Calculated properties

r2SCAN predicts that an O atom (bonded to 1 In, 1 Ga and 2 Zn; to 1 In, 1 Ga and 1 Zn without the defect; 3.15 Å from the defect) at interstitial H (charge -1; as a hydroxyl; nearest metals Zn at 2.2 Å, Ga at 2.4 Å, Ga at 2.6 Å, In at 2.7 Å and Ga at 3.1 Å) in non-crystalline InGaZnO4 (remark: not checked against measurements; a learned potential made the glass; the structure isn't a minimum in HSE06; metals trap two of the electrons, and in HSE06 such forms are almost never as stable as charge +1; includes a lasting rearrangement of the glass; without the cell's charged background, about 0.2 eV higher per unit of positive charge; with the core hole its sign may differ) has an initial-state O 1s binding energy relative to the average for oxygen in the defect-free film of 0.29 eV and a change in the atom's initial-state O 1s binding energy on introducing the defect of 0.72 eV.